DFT results

Formula & Symmetry & Functional & Net moment [μB/atom] \\
\hline
Nb3Bi & P4/nmm & DFT-r2SCAN & 0.00 \\